Calculated properties

A neutral Zn vacancy defect (next to 4 Ir and 6 Zn) in CaIr4Zn8 (I4/mmm, no. 139) (26-atom cell) was studied in DFT-r2SCAN, where its density of states within about 0.4 eV of the Fermi level equals 0.393 states/eV per atom.
A neutral S vacancy defect (site 3 of 3) in NbW3S3Se5 (Pm, no. 6) (24-atom cell) was studied in optB88-vdW, where its density of states within about 0.4 eV of the Fermi level equals 0.315 states/eV per atom.
Within LAK, Ti6Ge2Pt (P-62m) is found to have a density of states within about 0.4 eV of the Fermi level of 0.876 states/eV per atom.
NbRuCo4 (F-43m, no. 216) was studied in HISS, where its density of states within about 0.4 eV of the Fermi level equals 0.568 states/eV per atom, its spin polarisation near the Fermi level equals -36.17 % and its largest spin moment on one atom equals 1.975 μB.
Within MS0, Hf3Ge2 (P4/mbm, no. 127) is found to have a density of states within about 0.4 eV of the Fermi level of 0.639 states/eV per atom.
Within r2SCAN+SOC, YSc2InN (P2/m, no. 10) is found to have a density of states within about 0.4 eV of the Fermi level of 0.472 states/eV per atom.
Ti2Ta2AlC3 (P3m1, no. 156) was studied in DFT (LDA), where its density of states within about 0.4 eV of the Fermi level equals 0.292 states/eV per atom.
A Ta-on-Zr substitution (8-fold site) in Zr5Pb3Te (P6_3/mcm, no. 193) (1 in 20) was studied in DFT-HSE06, where its density of states within about 0.4 eV of the Fermi level equals 0.386 states/eV per atom.